Ir2Ni [Immm] by HSE (remark: doubtful: it includes the strain energy of another functional's geometry) → formation energy 0.05 eV per atom
Ca4CdMgPd4 [C2/m] by HSE → density of states within about 0.4 eV of the Fermi level 0.355 states/eV per atom, energy of mixing from Ca2MgPd2 and Ca2CdPd2 in the Immm structure 0.083 meV/atom